Computed values

The V_Ga-Hᵢ complex in 3C-gallium monophosphide (charge-state-specific ground-state geometry) was studied in r²SCAN (remark: not checked against measurements), where its lowest principal elastic dipole moment at charge -2 and E_F = E_v (positive sign: defect expands the lattice) equals -5.6 eV, its intermediate principal value of the elastic dipole tensor (positive = expansive) for charge state -2, Fermi level at the VBM equals -2.9 eV and its highest elastic dipole principal value for the defect with charge -2, Fermi level at the top of the valence band (expansion positive) equals -2.9 eV.
The B_C-P_C complex in 4H-carborundum (space group #186) (charge-state-specific ground-state geometry) was studied in HSE (remark: not checked against measurements), where its minimum principal component of the elastic dipole tensor for q = 0 (positive = expansive) equals 23.2 eV, its P_2 (q = 0), elastic dipole tensor eigenvalue with P_1 ≤ P_2 ≤ P_3 (positive for expansion) equals 24.5 eV and its highest principal component of the elastic dipole tensor, P_max (charge state 0, positive for expansion of the host) equals 24.6 eV.
Within r²SCAN, the Pd_Si defect in α-quartz silicon(IV) oxide (space group #154) (charge-state-specific ground-state geometry) (remark: the supercell may bias an open shell's anisotropy; not checked against measurements) is found to have a lowest principal elastic dipole moment at charge +1 and E_F = E_v (positive sign: defect expands the lattice) of -4.5 eV, an intermediate principal value of the elastic dipole tensor (positive = expansive) for charge state +1, Fermi level at the VBM of -0.4 eV and a highest elastic dipole principal value for the defect with charge +1, Fermi level at the top of the valence band (expansion positive) of 6.4 eV.
N on O's site next to interstitial H in beta-Ga2O3 (space group C2/m) (in its lowest form at each charge) was studied in HSE (remark: not checked against measurements), where its minimum principal component of the elastic dipole tensor for q = 0 (positive = expansive) equals 2.1 eV, its P_2 (q = 0), elastic dipole tensor eigenvalue with P_1 ≤ P_2 ≤ P_3 (positive for expansion) equals 4.1 eV and its highest principal component of the elastic dipole tensor, P_max (charge state 0, positive for expansion of the host) equals 5.1 eV.
The Agᵢ defect in baddeleyite-type hafnium(IV) oxide (at the energy minimum of the migration path) was studied in GGA-PBEsol (remark: a rival form or path lies close; the supercell may bias an open shell's anisotropy; not checked against measurements), where its lowest principal elastic dipole moment at charge +2 and E_F = E_v (positive sign: defect expands the lattice) equals 5.9 eV, its intermediate principal value of the elastic dipole tensor (positive = expansive) for charge state +2, Fermi level at the VBM equals 15.4 eV and its highest elastic dipole principal value for the defect with charge +2, Fermi level at the top of the valence band (expansion positive) equals 18.5 eV.
The Ni_Si defect in diamond cubic elemental silicon (space group #227) (charge-state-specific ground-state geometry) was studied in HSE, where its lowest principal elastic dipole moment at charge +1 and E_F = E_v (positive sign: defect expands the lattice) equals -7.3 eV, its intermediate principal value of the elastic dipole tensor (positive = expansive) for charge state +1, Fermi level at the VBM equals -6.4 eV and its highest elastic dipole principal value for the defect with charge +1, Fermi level at the top of the valence band (expansion positive) equals 1.5 eV.
The Rh_Ga defect in α-gallium mononitride (charge-state-specific ground-state geometry) was studied in r²SCAN (remark: not checked against measurements), where its minimum principal component of the elastic dipole tensor for q = 0 (positive = expansive) equals 0.4 eV, its P_2 (q = 0), elastic dipole tensor eigenvalue with P_1 ≤ P_2 ≤ P_3 (positive for expansion) equals 7.6 eV and its highest principal component of the elastic dipole tensor, P_max (charge state 0, positive for expansion of the host) equals 7.6 eV.
Within HSE, the Y_In defect in bixbyite diindium trioxide (charge-state-specific ground-state geometry) (remark: not checked against measurements) is found to have a minimum principal component of the elastic dipole tensor for q = 0 (positive = expansive) of 3.5 eV, a P_2 (q = 0), elastic dipole tensor eigenvalue with P_1 ≤ P_2 ≤ P_3 (positive for expansion) of 5.2 eV and a highest principal component of the elastic dipole tensor, P_max (charge state 0, positive for expansion of the host) of 6.1 eV.
The Zn_Al-V_Al complex in wurtzite aluminium nitride (at the energy minimum of the migration path) was studied in r²SCAN (remark: the pair may not be bound; a rival form or path lies close; not checked against measurements), where its lowest principal elastic dipole moment at charge -4 and E_F = E_v (positive sign: defect expands the lattice) equals -11.7 eV, its intermediate principal value of the elastic dipole tensor (positive = expansive) for charge state -4, Fermi level at the VBM equals 32.6 eV and its highest elastic dipole principal value for the defect with charge -4, Fermi level at the top of the valence band (expansion positive) equals 32.9 eV.
Within r²SCAN, the Ag_Mo-V_Mo complex in bcc molybdenum (at the energy minimum of the migration path) (remark: the same calculation in PBEsol missed its lab check) is found to have a minimum principal component of the elastic dipole tensor (positive = expansive) of -10.7 eV, a median of the three elastic dipole tensor eigenvalues (positive when the crystal tends to expand) of -6.8 eV and an elastic dipole tensor, max. principal value (> 0 for expansion) of -6.8 eV.
Within GGA-PBEsol, the F_O-V_O complex in A-lanthanum sesquioxide (at the energy minimum of the migration path) (remark: the pair may not be bound; a rival form or path lies close; not checked against measurements) is found to have a lowest principal elastic dipole moment at charge +3 and E_F = E_v (positive sign: defect expands the lattice) of 5.2 eV, an intermediate principal value of the elastic dipole tensor (positive = expansive) for charge state +3, Fermi level at the VBM of 6.2 eV and a highest elastic dipole principal value for the defect with charge +3, Fermi level at the top of the valence band (expansion positive) of 6.2 eV.
Within DD-r2SCAN, the Cl_O defect in C-type yttrium sesquioxide (charge-state-specific ground-state geometry) (remark: not checked against measurements) is found to have a lowest principal elastic dipole moment at charge +1 and E_F = E_v (positive sign: defect expands the lattice) of 5.1 eV, an intermediate principal value of the elastic dipole tensor (positive = expansive) for charge state +1, Fermi level at the VBM of 10.3 eV and a highest elastic dipole principal value for the defect with charge +1, Fermi level at the top of the valence band (expansion positive) of 18.6 eV.